First-principles data

formula & symmetry & case & theory & remark & result & lab value \\
\hline
regular Si-Si bond with added NH near the interface of SiO2 on relaxed Si0.25Ge0.75(001) & - & 0.7 Å from interface 2 on the Si$_{0.25}$Ge$_{0.75}$ side & r²SCAN & one site in one model; shallow levels aren't counted; a lower structure may be missing & q (E$_{VBM}$ ≤ E$_F$ ≤ E$_{CBM}$, Si$_{0.25}$Ge$_{0.75}$) 0.00 e & - \\
BN & F-43m & Si on B's site, net spin 0 μB at charge +1 and 1 μB at charge 0 & HSE06 & one charge is never the lowest (negative U); depends on the cell's size & E(+/0) - E$_{VBM}$ 5.76 eV; E$_{CBM}$ - E(+/0) 0.03 eV & BN (cubic, F-43m): defect level below the conduction band 0.24 eV (single crystal, for Si, 298 to 873 K, donor, activation energy from resistance slope, resistance vs temperature); BN (zincblende, F-43m): defect level below the conduction band 0.24 eV (for Si, donor) \\
zinc-blende SiGe & F-43m & interstitial Mn, an ordered alloy, charge 0, spin 3/2, about C3v symmetry, nucleus: Ge with 4 Si at 2.40 to 2.48 Å and 1 Mn at 2.77 Å, 2.77 Å from the atom with the most spin, mean of 3 alike & r²SCAN on HSE06 geometries & the ground state is unsure; the isotropic part lacks core polarization & a$_{iso}$(⁷³Ge) -2.82 MHz; uniaxial part (A∥ − A$_{iso}$)/2 of the Ge-73 hyperfine tensor -0.73 MHz & - \\
reaction WBr5(g) → W(s) + 5/2 Br2(g) & - & - & CCSD(T) with measured sublimation enthalpies & - & change in enthalpy on reaction, ΔH, at 298 K 3.06 eV & - \\
monoclinic HfO$_2$ & - & defect pair of a substitutional sulfur impurity at the oxygen site and a substitutional tungsten impurity at the hafnium site, charge -1, spin 3/2, on the O site with 3 Hf at a mean 2.08 Å, about C1 symmetry, nucleus: O with 2 Hf at 1.99 to 2.11 Å and 1 W at 2.02 Å, 2.02 Å from the atom with the most spin & HSE06 & - & smallest-magnitude principal value of the ¹⁷O hyperfine tensor -1.15 MHz; intermediate-magnitude principal value of the ¹⁷O hyperfine tensor -2.37 MHz; principal component of A(¹⁷O) with the largest absolute value 4.45 MHz; core-polarization contribution to the ¹⁷O isotropic hyperfine coupling constant 1.77 MHz & - \\
Sc,Mo-codoped polar orthorhombic HfO$_2$ (Pca2₁) with 12.5% Sc and 6.25% Mo on the cation sites & - & zero stress, one Hf$_{26}$Sc$_4$Mo$_2$O$_{64}$ special quasirandom structure (SQS) & LDA & not checked against measurements & a 5.179 angstrom; cell length b 4.961 angstrom; c-axis lattice constant 4.987 angstrom & - \\
GaAs (110) surface, otherwise clean & - & reaction Cl* + H* → HCl(g) (recombinative desorption) at two bonded surface atoms (Ga-Cl and As-H), surface cell area 1.35 nm² & RPBE//r²SCAN+rVV10 & not checked against measurements & energy of reaction to the separated products 0.72 eV; energy change of reaction up to the adsorbed products 0.82 eV; energy required to desorb the gaseous product -0.10 eV & - \\
monoclinic Ga$_2$O$_3$ & - & defect pair of a substitutional nitrogen impurity at the oxygen site and hydrogen in an interstitial position, 3-fold Ga-coordinated O site, mean distance 1.87 Å, total magnetic moment 0 μB for q = +2 and 1 μB for q = +1, metastable configuration for q = +1 & HSE06 & a lower electronic state was found; one charge is never the lowest (negative U); the pair isn't bound at some charges; from an extrapolated curve; such barriers missed their lab check, and real ones can be far lower & classical barrier to electron trapping by the defect in charge state +2, from configuration-coordinate curves 0.14 eV; ΔE$_b$ for e⁻ capture (Marcus), initial charge state +2 0.01 eV & - \\
Al(C$_2$H$_5$)$_3$ on Al-terminated γ-TiAl(110) with 8.8 Cl nm⁻² preadsorbed & - & 1.37 nm² surface supercell & RPBE//rev-vdW-DF2 & the same calculation in rev-vdW-DF2 missed its lab check on clean surfaces; the surface itself rearranges; the layer rearranges into a lower form than its reference; an adsorbed state may be short-lived; it may split as it lands; the search may have missed a lower arrangement of the layer; may include a further rebuilding of the surface; the layer is metastable; it binds differently on the clean surface & adsorption energy penalty vs. the clean surface (positive = weaker binding) 0.35 eV & - \\
AlN(0001), with three F for every four top Al atoms & - & Ti atom (bonded to 4 Cl, and to 2 F of the surface) of intact adsorbed TiCl4, coverage 1.00 per nm² & HSE06 ΔSCF on r²SCAN+rVV10 geometries & its lab check passed, but had no case like this; the slab has an unscreened polarization field; the slab's own field lowers the top's lines by roughly 0.55 eV against the substrate's; its calibration, in a metal, may not carry over; a bond of the surface opens; less sure, as electrons probably drifted into a level that the hole pulls down; less sure for a transition metal in a compound & Ti 2p3/2 core-level binding energy (CLBE, from the surface's pre-adsorption vacuum level, aligned to one measured peak) 465.09 eV & - \\
gas-phase oxygen transfer Mo(EtCp)2 + N2O → MoO(EtCp)2 + N2 & - & - & transition-state theory with Eckart tunneling on PBE0-D3(BJ)//ωB97X-D3(BJ) & the same calculation in ωB97M-V missed its lab check on rates; in ωB97M-V at 300 °C it's limited by collisions, so only an upper bound; needs a change of spin, so may be far slower; another path, which needs no crossing of spins, may set the rate; overstated, as the saddle lies below the reactants; a far lower saddle may exist & singlet-channel log₁₀[k$_∞$(100 °C)/(cm³ molecule⁻¹ s⁻¹)] -9.5; singlet-channel log₁₀[k$_∞$(200 °C)/(cm³ molecule⁻¹ s⁻¹)] -9.6; singlet-channel log₁₀[k$_∞$(300 °C)/(cm³ molecule⁻¹ s⁻¹)] -10.1; singlet-channel log₁₀[k$_∞$(400 °C)/(cm³ molecule⁻¹ s⁻¹)] -10.7 & - \\
wurtzite ZnO & - & defect pair of a substitutional silver impurity at the zinc site and a substitutional nitrogen impurity at the oxygen site, q = +2, S = 1, approx. Cs point group & r²SCAN on HSE06 geometries & - & combined contribution of all silver atoms to the net spin magnetisation 0.16 electrons; combined contribution of all nitrogen atoms to the net spin magnetisation 1.06 electrons; combined contribution of all oxygen atoms to the net spin magnetisation 0.63 electrons; combined contribution of all zinc atoms to the net spin magnetisation 0.15 electrons & - \\
Co diffusion along the coincidence interface of Cu(111) with N-terminated TiN(111) & - & matched at 4:3 surface cells, rotated by 30°, TiN strained by -2.4% and -2.4% & PBEsol & the same calculation in r2SCAN missed its lab check; an idealized interface & relative energy of substitutional Co, referenced to the most stable Co state there 0.00 eV; energy of the Co_Cu–V_Cu pair relative to the most stable Co state there 0.49 eV & - \\
amorphous In-Ga-Zn oxide (In:Ga:Zn = 2:1:3) & - & Zn atom (bonded to 4 O; 3.25 Å from the defect) at an O vacancy holding two H (charge 0; as two H on metals; the missing O was bonded to 2 In and 2 Zn; nearest metals In at 2.2 Å, In at 2.2 Å, Zn at 2.4 Å, Zn at 3.1 Å and Zn at 3.1 Å) & r²SCAN & such values missed their lab check; a learned potential made the glass & ⁶⁷Zn NMR quadrupolar coupling parameter C_Q 30.1 MHz; EFG tensor asymmetry 0.19 & - \\
Mo(110), with half a layer of O in threefold hollows (2×1) & - & surface O atom (bonded to 3 Mo, and to In of the adsorbate; 0.1 Å above the adsorbate-free surface's top heavy atom; one of 2 alike) beside the adsorbed product of the step InMe3 → InMe2* + Me*, coverage 0.89 per nm² & PBEsol ΔSCF on r²SCAN+rVV10 geometries & its lab check passed, but had no case like this; the product may have lower forms & O 1s core-level binding energy relative to E$_F$ (calibrated against one experimental peak) 530.82 eV & - \\
4H-SiC & P6$_3$mc, hexagonal & defect pair of a substitutional oxygen impurity at the carbon site and a substitutional scandium impurity at the silicon site, hexagonal C site plus cubic (k) Si site, M(q = 0) = 1 μ_B, M(q = -1) = 0 μ_B & r²SCAN & from an extrapolated curve; such barriers missed their lab check, and real ones can be far lower & classical barrier for hole capture at charge state -1 (configuration-coordinate diagram) 1.46 eV & - \\
wurtzite CdS & P6$_3$mc, hexagonal & substitutional calcium impurity at the cadmium site & r²SCAN+rVV10 & - & Bader charge on Ca for defect charge state q = 0 1.51 e & - \\
bare InN(10$\bar{1}$0) surface & - & reaction SiH4(g) → SiH3* + H* (dissociative adsorption; SiH3 goes to the In atom and H to the N atom) at two top atoms that face each other across a trough (bare In and bare N), surface cell area 1.61 nm² & HSE06-D3(BJ)//r²SCAN+rVV10 & not checked against measurements; other bonds change too; the product isn't quite the equation's & energy of reaction, from isolated reactants to product -1.20 eV & - \\
hydroxylated hexagonal La$_2$O$_3$(0001) with a surface OH concentration of 10.0 × 10¹⁴ cm⁻² & - & surface O atom (bonded to 2 La, and to Zr of the adsorbate; 0.3 Å below the adsorbate-free surface's top heavy atom) beside the adsorbed product of the step O-H* + Zr(NMe2)4 → O-Zr(NMe2)3* + HNMe2, coverage 0.83 × 10¹⁴ cm⁻² & HSE06 ΔSCF on r²SCAN+rVV10 geometries & its lab check passed, but had no case like this; one of several forms of this termination; the surface is metastable, as it has a lower form; the substrate's O line converged slowly; the product may have lower forms; a little less sure, as it converged slowly & ΔBE(O 1s) vs. the substrate peak 0.27 eV & - \\
cyclo[CH(O)CHCH2CH2CHCH] adsorbed on Rh(100) & - & - & rev-vdW-DF2 & this method missed its lab check & ΔE$_f$ (vs. H$_2$O(g), CH$_4$(g), H$_2$(g)) 4.75 eV & - \\
Ta(CH3OH)(CH3O)4(NH) adsorbed on N-terminated ε-TaN(10-11) & - & - & rev-vdW-DF2 & this method missed its lab check; some starts fell apart, so it may be short-lived & formation energy referenced to solid Ta and gas-phase CH$_4$, H$_2$O, NH$_3$ and H$_2$ -2.42 eV & - \\
dissociation of adsorbed HCO into CO* and H* on Al-terminated Ni$_2$Al$_3$(10$\bar{1}$1) & - & - & RPBE//rev-vdW-DF2 & a much lower path may exist & transition-state energy relative to the adsorbed reactant 1.32 eV & - \\
monoclinic ZrO$_2$ & - & defect pair of a substitutional niobium impurity at the zirconium site and an oxygen-site vacancy, charge 0, spin 1/2, on the O site with 4 Zr at a mean 2.21 Å, about C1 symmetry, nucleus: Zr with 6 O at 2.07 to 2.22 Å, 3.39 Å from the atom with the most spin & HSE06 & hardly checked against measurements for such a metal; the isotropic part is numerically unsure by about 3 MHz; the isotropic part lacks core polarization & a$_{iso}$(⁹¹Zr) 13.6 MHz & - \\
CaF2 & Fm-3m & vacancy of F, net spin 1 μB at charge 0 and 0 μB at charge -1 & HSE06 & such barriers missed their lab check, and real ones can be far lower & classical barrier to electron trapping by the defect in charge state 0, from configuration-coordinate curves 0.02 eV; ΔE$_b$ for e⁻ capture (Marcus), initial charge state 0 0.02 eV & - \\
amorphous In-Ga-Zn-O (In:Ga:Zn = 3:1:1) & - & metal with a share of the trapped electrons at interstitial H (charge -1; with two electrons trapped on metals) & LAK on r²SCAN geometries & such values missed their lab check, which had only other elements; a learned potential made the glass; most sites may ionize in a larger cell; some sites aren't minima in HSE06; most sites include a lasting rearrangement of the glass; most sites are probably less stable than at charge +1 & ¹¹⁵In NMR quadrupolar coupling magnitude abs(C_Q), averaged over 38 In sites 281 MHz; ¹¹⁵In C_Q magnitude (min. of 38 In sites) 121 MHz; largest ¹¹⁵In NMR quadrupolar coupling magnitude C_Q among 38 sites where the atom in question is indium 463 MHz; SD (1σ) of abs(C_Q) for ¹¹⁵In over 38 In sites 98 MHz; ¹¹⁵In NMR quadrupolar coupling magnitude abs(C_Q), averaged over the 13 sites with 3 In–O bonds each 324 MHz; ¹¹⁵In NMR quadrupolar coupling magnitude abs(C_Q), averaged over the 16 sites with 4 In–O bonds each 296 MHz & - \\
amorphous gallium zinc oxide with an atomic Ga:Zn ratio of 2:1 & - & Zn atom (bonded to 4 O; 3.43 Å from the defect) at an O vacancy (charge 0; the missing O was bonded to 3 Ga; nearest metals Ga at 1.3 Å, Ga at 1.8 Å, Ga at 2.9 Å, Zn at 3.4 Å and Ga at 3.5 Å) & r²SCAN & not checked against measurements; a learned potential made the glass; includes a lasting rearrangement of the glass; with the core hole its sign may differ & initial-state Zn 1s core-level shift (CLS) from the mean Zn binding energy in the defect-free film -0.51 eV; initial-state Zn 1s core-level shift (CLS) from the same atom's binding energy in the pristine structure -0.27 eV & - \\
bare (110) surface of RuAl & - & ordered monolayer of the thiol C11H24OS (R-SH → RS* + ½ H2, R = 11-hydroxyundecyl), packing density 3.19 molecules/nm², 2 per supercell & rev-vdW-DF2 & not checked against measurements; r2SCAN+rVV10's magnetism here may be an artefact & average reaction energy per adsorbate (uncoated surface and gas as reference, negative = favourable) -3.03 eV; areal reaction energy ΔE/A (uncoated surface and gas as reference, ΔE < 0 favorable) -9.7 eV/nm²; WF of the uncoated surface 4.95 eV & - \\
Ru & P6$_3$/mmc, hexagonal & Cu_Ru-C_i pair, 3.31 Å pair in a 96-site cell, 3 host atoms common to both first shells, C–Ru coordination number 6 & PBEsol on rescaled r²SCAN geometries & not checked against measurements & binding energy E$_b$ (positive values indicate an attractive interaction) 0.156 eV & - \\
Ta & Im$\bar{3}$m, cubic & randomly distributed substitutional Re on Ta sites, N$_{defects}$/N$_{sites}$ = 12.0/100 & PBEsol & - & Fermi-level DOS per atom 1.0 states/(eV atom) & - \\
Al2O3 on Si(001) & - & Al atom (bonded to 5 O at 1.86 to 1.98 Å; 1.8 Å from the defect's centre; 4.8 Å into the amorphous Al2O3 from the interface) at an O vacancy (charge 0; 4.3 Å into the amorphous Al2O3 from the interface) in a stack & PBEsol ΔSCF on HSE06 geometries & atoms' shifts narrowly missed their lab check; one small model of the interface; the frozen core made Al's shifts 12% off in test molecules & ΔBE(Al 2p) vs. the interior mean of defect-free amorphous Al$_2$O$_3$ -0.70 eV; initial-state contribution to the Al 2p core-level shift relative to the mean line position inside defect-free amorphous Al$_2$O$_3$ -0.15 eV; Al 2p binding energy shift arising from final-state effects, relative to the average line inside the amorphous Al$_2$O$_3$ in the absence of the defect -0.55 eV & - \\
calcium and tungsten co-doped tetragonal-phase HfO$_2$ (P42/nmc), at 6.25% and 6.25% of cation sites, respectively & - & zero stress, one Hf$_{28}$Ca$_2$W$_2$O$_{64}$ special quasirandom structure (SQS) & r²SCAN+rVV10 & the tetragonal cell is distorted, and is tetragonal only on average & ρ 9.993 g/cm3; effective polar phonon frequency 196 cm^-1 & - \\
reaction SiClN(C(CH$_3$)(NCH$_3$))(CH$_3$)* ⟶ SiN(C(CH$_3$)(NCH$_3$))(CH$_3$)* + Cl* on a ScSi(010) slab terminated by Sc and Si (cell axes ordered c < a < b) & - & - & rev-vdW-DF2 & this method missed its lab check; no saddle was found on the path & maximum energy along the proposed reaction path, relative to the adsorbed reactant 0.00 eV & - \\